DFT results

- Al₈Cu, film, in (100) orientation,, ~8 Å thick ({110} of the parent cubic lattice): LDA work function 3.8 eV
- tetragonal Ni₂HfSi₂(100) surface (space group No. 129), thickness t = 3.7 Å: LDA (remark: doubtful: it includes the strain energy of another functional's geometry) surface energy 2.2 J/m2
- rhombohedral GaInPdBa(112̄0) surface (space group No. 160), thickness t = 6.7 Å: optB88-vdW calculated band gap 0.0 eV
- monoclinic Sn₂Pb₃S₅(010) surface (space group No. 12), thickness t = 8.2 Å: PET-OMat-S (machine-learned potential) surface energy 0.2 J/m2
- Ba2Ag3Se2S2 (space group I4/mmm): SevenNet-l3i5 (machine-learned potential) elastic constant C44 15.37 GPa, Poisson's ratio (Hill average) 0.331, longitudinal speed of sound in a polycrystal 3.220 km/s, transverse speed of sound in a polycrystal 1.617 km/s, elastic Debye temperature 182.8 K
- LaBi2Sc3O9 (space group Cm): r2SCAN mean distance from Bi to its 7 nearest neighbours 2.470 Å
- tetragonal LaCaSe₂ (space group No. 123): HSE06 density of states within about 0.4 eV of the Fermi level 0.274 states/eV per atom, shear modulus (Hill average) 36.10 GPa, Young's modulus (Hill average) 90.93 GPa, elastic constant C11 108.4 GPa, elastic constant C12 64.27 GPa, elastic constant C13 18.89 GPa
- Hf3Ti2S2Se8 (space group C2/m): rVV10 volume 24 Å³/atom
- wolframite-type TaScO₄ (space group No. 13), Re(Ta), substituted fraction x = 1/4: MN15 (remark: doubtful) calculated widest gap near the Fermi level 3.895 eV
- SrTiSb2 (space group R-3m), (11-20) surface, 4.1 Å film: HSE06 (remark: doubtful: this k-mesh is coarse for a metal) electron affinity 3.1 eV
- hexagonal Ti₃C₂Si (space group No. 194), Pb(Si), substituted fraction x = 1/8: PBEsol substitution energy 1.3 eV
- orthorhombic W₃In₂O₁₂(100) surface (space group No. 60), thickness t = 13.5 Å: HISS ionization energy 10.0 eV
- hexagonal AlCu₃La₂(101̄0) surface (space group No. 194), thickness t = 4.8 Å: r2SCAN density of states within about 0.2 eV of the Fermi level 0.924 states/eV per atom
- Rb3NaW2O8 (space group P-3m1), S substituting for O (2-fold site), 1 in 24: r2SCAN substitution energy 2.3 eV
- monoclinic Sr₂SbSnP(010) surface (space group No. 11), thickness t = 4.4 Å: r2SCAN ionization energy 4.1 eV
- Mg2MnPd3 (space group P-3m1): SevenNet-l3i5 (machine-learned potential) (remark: not the ground state) volume 16 Å³/atom
- monoclinic Ca₃Sr₂Ba₄(001) surface (space group No. 12), thickness t = 9.9 Å: PBEsol surface energy 0.4 J/m2
- MgHgTe2 (space group C2/c): HSE06 calculated widest gap near the Fermi level 2.205 eV, calculated gap between filled and empty levels 2.205 eV
- rhombohedral TlLi₂AsI₆ (space group No. 148): PBEsol volume 36 Å³/atom
- tetragonal Ti₄NO (space group No. 109): r2SCAN density of states within about 0.4 eV of the Fermi level 0.525 states/eV per atom
- tetragonal Sr₅Ge₃ (space group No. 140), Sb(Ge) (9-fold site), substituted fraction x = 1/12: PBEsol (remark: doubtful: it relaxed to a cell whose proportions differ from the given one's by over 8%) substitution energy -0.8 eV
- monoclinic Ga₃InAs₃P (space group No. 8): GFN1-xTB (tight binding) volume 24 Å³/atom
- cubic AlNiPdRh(110) surface (space group No. 216), thickness t = 6.3 Å: r2SCAN (remark: doubtful: it includes the strain energy of another functional's geometry) surface energy 1.8 J/m2
- monoclinic BaO₆Br₂ (space group No. 15): optPBE-vdW calculated smallest direct gap 4.444 eV
- tetragonal SnPd₄Mg₅(110) surface (space group No. 123), thickness t = 8.8 Å: r2SCAN+D3(BJ)-ATM work function 4.0 eV
- triclinic VCsSSe₂(010) surface (space group No. 2), thickness t = 13.1 Å: HSE12 (remark: doubtful: this k-mesh is coarse for a metal) ionization energy 4.5 eV
- Cs2AuBr7 (space group I4/mmm): HSE06 volume 40 Å³/atom
- rhombohedral MgAsSe₃ (space group No. 148): PET-OMAD-S+D3(BJ) (machine-learned potential) elastic constant C44 16.56 GPa, highest zone-centre vibration of the computed cell 300.8 cm⁻¹, Poisson's ratio (Hill average) 0.230
- AuGeP2 (space group I-42d): HSE06 calculated band gap 0.0 eV
- cubic Pd₃Hf (space group No. 221), Zr(Hf), substituted fraction x = 1/8: r2SCAN (remark: doubtful: the average over energy may be far from the value at the Fermi level itself, and can even change the other way) density of states within about 0.4 eV of the Fermi level 0.544 states/eV per atom
- tetragonal CuPt₂Y(100) surface (space group No. 139), thickness t = 10.2 Å: r2SCAN mean distance to the nearest neighbour 2.784 Å, distance between the film's outermost nuclei 8.617 Å, shortest distance between two atoms 2.686 Å
- tetragonal Zn₂SeTe (space group No. 122): r2SCAN volume 26 Å³/atom